DFT results

## CaC2 (P-1), started as P-1 (form 1)
DFT-PBEsol results
density: 2.292 g/cm^3
⟨dNN⟩: 1.691 Å
a: 3.825 Å
cell parameter along the b axis: 3.848 Å
unit-cell parameter c: 4.000 Å
minimum Ca–neighbor distance d_min: 2.550 Å
lab value: CaC2 (triclinic): density = 2.2 g/cm³ (pycnometric)

## ordered PbGe0.5Si2.5 (Cmm2)
DFT-r2SCAN results
density: 5.276 g/cm^3
⟨dNN⟩: 2.467 Å
a: 8.160 Å
cell parameter along the b axis: 8.195 Å
unit-cell parameter c: 5.907 Å
average of the 4 shortest interatomic distances from the Pb site: 2.637 Å

## ordered Hf0.25Zr0.5Ti0.25N (C2)
DFT-PBE results
density: 8.434 g/cm^3
⟨dNN⟩: 2.228 Å
a: 6.253 Å
cell parameter along the b axis: 10.82 Å
unit-cell parameter c: 6.240 Å
cell angle beta (conventional cell): 119.9 degrees

## Br1 P1 Sn1 Y1 (R3m)
rVV10 results
density: 4.579 g/cm^3
⟨dNN⟩: 2.830 Å
a: 4.170 Å
unit-cell parameter c: 23.01 Å
average of the 6 shortest interatomic distances from the Y site: 2.914 Å

## Ca1 Cd2 O4 Zn1 (P3m1)
DFT-PBEsol results
density: 5.305 g/cm^3
⟨dNN⟩: 2.110 Å
a: 3.555 Å
unit-cell parameter c: 11.27 Å
average of the 4 shortest interatomic distances from the Ca site: 2.198 Å

## Cd2 Nb1 O6 Y1 (Cc)
DFT-r2SCAN results
density: 5.649 g/cm^3
⟨dNN⟩: 2.048 Å
a: 12.28 Å
cell parameter along the b axis: 8.229 Å
unit-cell parameter c: 6.202 Å
cell angle beta (conventional cell): 109.4 degrees

## Hf1 S4 W1 (Cmmm)
DFT-PBEsol results
density: 6.801 g/cm^3
⟨dNN⟩: 2.400 Å
a: 8.395 Å
cell parameter along the b axis: 8.499 Å
unit-cell parameter c: 3.357 Å
average of the 6 shortest interatomic distances from the W site: 2.388 Å

## As1 I1 K4 (I4/mmm)
DFT-PBE results
density: 2.171 g/cm^3
⟨dNN⟩: 3.555 Å
a: 7.858 Å
unit-cell parameter c: 8.875 Å
average of the 8 shortest interatomic distances from the K site: 3.742 Å

## beta-SiC
DFT-PBE results
density: 3.151 g/cm^3
⟨dNN⟩: 1.900 Å
a: 4.389 Å
average of the 4 shortest interatomic distances from the C site: 1.900 Å
lab value: density = 3.21 g/cm³ (3C), a = 4.359 Å (3C, 300 K)

## perovskite SrVO3, (110) in-plane biaxial strain of -1.2%
DFT-PBEsol results
density: 5.669 g/cm^3
⟨dNN⟩: 2.048 Å
shortest center-to-vertex distance in the O coordination polyhedron: 1.885 Å
distance from oxygen to the furthest atom in its first coordination sphere: 1.904 Å
strain along the (110) plane normal: 0.810 %

## Re1 Te2 (Pa-3), (110) in-plane biaxial strain of -1.6%
DFT-PBE results
density: 10.57 g/cm^3
⟨dNN⟩: 2.679 Å
shortest center-to-vertex distance in the Te coordination polyhedron: 2.674 Å
distance from tellurium to the furthest atom in its first coordination sphere: 3.017 Å
strain along the (110) plane normal: 1.215 %
lab value: unstrained Re1 Te2 (orthorhombic, Pbca): density = 9.712 g/cm³ (calculated from lattice constants)

## ordered Co2Sn0.5Ge0.5 (P-6m2)
DFT-PBEsol results
density: 9.636 g/cm^3
⟨dNN⟩: 2.392 Å
a: 4.103 Å
unit-cell parameter c: 5.048 Å
average of the 11 shortest interatomic distances from the Sn site: 2.580 Å

## As1 Cl1 H2 Li2 (Pmm2)
DFT-PBE results
density: 2.111 g/cm^3
⟨dNN⟩: 1.958 Å
a: 3.726 Å
cell parameter along the b axis: 4.346 Å
unit-cell parameter c: 6.132 Å
mean distance between the As site and its first-shell neighbors: 1.535 Å

## O4 Si1 Ti1 (P-421m)
DFT-PBE results
density: 4.161 g/cm^3
⟨dNN⟩: 1.814 Å
a: 4.416 Å
unit-cell parameter c: 5.727 Å
average of the 6 shortest interatomic distances from the Ti site: 1.959 Å

## ordered SnS1.5Se0.5 (Cm), ordered, space group Cm, 42% unlike pairs
PBE+D3(BJ) results
density: 4.921 g/cm^3
⟨dNN⟩: 2.604 Å
a: 24.28 Å
cell parameter along the b axis: 3.708 Å
unit-cell parameter c: 6.412 Å
cell angle beta (conventional cell): 105.2 degrees

## Cd1 Na3 (Fm-3m)
DFT-PBEsol results
density: 2.651 g/cm^3
⟨dNN⟩: 3.329 Å
a: 7.688 Å
average of the 8 shortest interatomic distances from the Cd site: 3.329 Å